First-principles data

GGA-PBEsol gives P substituting for As in lautite (CuAsS) in Pnma (1 in 16) a density of states within about 0.4 eV of the Fermi level of 0.107 states/eV per atom.
HSE gives ordered Ba1.5Sr0.5Cu2O3 in No. 1 a calculated band gap of 3.50 eV.
GGA-PBEsol predicts that SrTeH2F4 in P-1 has a volume of 21.7 Å³/atom.
GGA-PBEsol predicts that the (100) surface of Be2Nd2SiO7 in P-421m (3.7 Å film) (remark: doubtful: the result may have an error that comes from the set-up or the analysis) has a largest spin moment on one atom of 2.829 μB.